* RuTiSi [P-62m, #189]: r²SCAN ρ_calc 6.900 g/cm3, mean nearest-neighbour (NN) spacing 2.489 Å, a 6.458 Å, cell length c 3.538 Å, average bond length from Ru to its 12 closest atoms 2.721 Å
* CuPt4Ni4 [I4/mmm, #139]: r²SCAN ρ_calc 15.19 g/cm3, mean nearest-neighbour (NN) spacing 2.573 Å, a 7.973 Å, cell length c 3.710 Å, average bond length from Ni to its 12 closest atoms 2.626 Å, average bond length from Pt to its 12 closest atoms 2.660 Å
* SnPdSc [P-62m, #189]: r²SCAN ρ_calc 7.663 g/cm3, mean nearest-neighbour (NN) spacing 2.802 Å, a 7.497 Å, cell length c 3.607 Å, average bond length from Pd to its 9 closest atoms 2.847 Å [measured: a = 7.471, c = 3.62 Å (Fe2P type)]
* FeCu4Pd4 [I4/mmm]: r²SCAN ρ_calc 10.26 g/cm3, mean nearest-neighbour (NN) spacing 2.531 Å, a 7.843 Å, cell length c 3.873 Å, average bond length from Cu to its 12 closest atoms 2.640 Å
* Ga2In8AsP3Sb6 [Pm]: r²SCAN ρ_calc 5.347 g/cm3, mean nearest-neighbour (NN) spacing 2.631 Å, a 7.603 Å, b-axis lattice constant 4.427 Å, cell length c 18.22 Å, lattice angle β of the conventional cell 97.81 degrees
* Ga8Se3S5 [Cm, #8]: rev-vdW-DF2 ρ_calc 4.304 g/cm3, mean nearest-neighbour (NN) spacing 2.377 Å, a 32.17 Å, b-axis lattice constant 3.673 Å, cell length c 6.353 Å, lattice angle β of the conventional cell 101.0 degrees
* Al4In2AsPSb4 [Cm, #8]: HSE06 ρ_calc 4.529 g/cm3, mean nearest-neighbour (NN) spacing 2.605 Å, a 22.53 Å, b-axis lattice constant 4.306 Å, cell length c 7.451 Å, lattice angle β of the conventional cell 109.3 degrees
* BiIn2Se2S2 [Imma, #74]: r²SCAN ρ_calc 5.665 g/cm3, mean nearest-neighbour (NN) spacing 2.676 Å, a 8.164 Å, b-axis lattice constant 8.250 Å, cell length c 11.50 Å, average bond length from S to its 4 closest atoms 2.725 Å